r²SCAN+rVV10 gives a (4 1 0)-oriented surface of Cs6CdBr6Cl2 [Fm-3m] a specific surface energy of 0.18 J/m^2.

r2SCAN predicts that the (100) surface of MgSc2O4 [Fd-3m] (remark: may be polar) has a specific surface energy of 1.98 J/m^2.

r²SCAN+rVV10 predicts that a (1 1 0)-oriented surface of Pb3YbSn2S8 [P1] (remark: may be polar) has a specific surface energy of 0.38 J/m^2.

r2SCAN predicts that a (01-18)-oriented surface of Li2RuNbO6 [R-3] has a specific surface energy of 0.68 J/m^2.

r2SCAN predicts that the (11-20) surface of Sr7Al6ZrO18 [R-3] has a specific surface energy of 1.12 J/m^2.

r2SCAN predicts that a (0 0 1)-oriented surface of AgCuZr2N2S2 [Pm] has a specific surface energy of 0.41 J/m^2.

PBEsol gives a (1 1 2)-oriented surface of MoCrRu4ZnAl [P4/mmm] a specific surface energy of 2.64 J/m^2.

r2SCAN predicts that a (10-11)-oriented surface of Mn2Co4Si [R-3m] has a specific surface energy of 2.07 J/m^2.

r²SCAN+rVV10 gives a (1 1 0)-oriented surface of beta-NaAlO2 a specific surface energy of 1.49 J/m^2.

r2SCAN predicts that a (1 1 0)-oriented surface of WFe3P2 [Pmn21] has a specific surface energy of 1.90 J/m^2.

r²SCAN+rVV10 predicts that a (11-21)-oriented surface of NbFe2 [P6222] (remark: perhaps lowered by a distortion) has a specific surface energy of 2.30 J/m^2.

r2SCAN predicts that a (2 1 1)-oriented surface of Mo3Mn [P4/mmm] has a specific surface energy of 2.92 J/m^2.

PBEsol predicts that the (112) surface of MoTc2B2 [C2/m] has a specific surface energy of 2.91 J/m^2.

r2SCAN predicts that the (11-2) surface of NaFeCr4S8 [Cm] (remark: may be polar) has a specific surface energy of 0.47 J/m^2.

r2SCAN predicts that a (0 0 1)-oriented surface of Mn4AlGe [Amm2] has a specific surface energy of 1.30 J/m^2.

PBEsol predicts that a (10-12)-oriented surface of Tl2SnS2 [P-3m1] has a specific surface energy of 0.19 J/m^2.

r2SCAN gives a (2 1 0)-oriented surface of Ti2CrMn [Fm-3m] a specific surface energy of 2.09 J/m^2.

r2SCAN predicts that a (0001)-oriented surface of PbTiTeO6 [P-31c] (alternative slab cut) (remark: may be polar) has a specific surface energy of 1.19 J/m^2.

r2SCAN gives a (1 1 1)-oriented surface of MnCo2B2 [Cmmm] a specific surface energy of 1.75 J/m^2.

r²SCAN+rVV10 gives the (001) surface of YZrMn2C2 [P-4m2] (remark: perhaps lowered by a distortion) a specific surface energy of 1.78 J/m^2.

r2SCAN predicts that a (1 0 0)-oriented surface of Nb12Mn3Ru [Pm-3m] has a specific surface energy of 2.43 J/m^2.

r²SCAN+U gives a (2 1 1)-oriented surface of Sr3Fe4O9 [Im-3] (remark: may be polar) a specific surface energy of 1.09 J/m^2.

r2SCAN gives a (0 1 3)-oriented surface of ZrMnGe [Pnma] a specific surface energy of 1.89 J/m^2.

r²SCAN+rVV10 predicts that a (11-23)-oriented surface of Ac4AgGeP3 [R3m] has a specific surface energy of 0.89 J/m^2.

r²SCAN+rVV10 gives a (1 0 2)-oriented surface of Cr2Se2IBr [Pm] (remark: may be polar) a specific surface energy of 0.40 J/m^2.

r²SCAN+rVV10 predicts that the (21-30) surface of In13P11S3 [P3] (remark: may be polar) has a specific surface energy of 0.80 J/m^2.

r2SCAN gives a (01-11)-oriented surface of BaSn2 [P-3m1] a specific surface energy of 0.48 J/m^2.

r²SCAN+rVV10 gives a (10-11)-oriented surface of K3SbSe4 [R3c] a specific surface energy of 0.34 J/m^2.

r2SCAN predicts that a (3 0 1)-oriented surface of Ti2TcO6 [Imm2] has a specific surface energy of 0.87 J/m^2.

r2SCAN predicts that a (11-20)-oriented surface of VCo3Pd2 [P-62m] has a specific surface energy of 1.85 J/m^2.

r2SCAN gives a (0001)-oriented surface of Zr2Ta2CuC3 [P63/mmc] a specific surface energy of 1.87 J/m^2.

r2SCAN gives a (1 1 2)-oriented surface of GdFe5Al4 [Pmmm] (remark: perhaps lowered by a distortion) a specific surface energy of 1.34 J/m^2.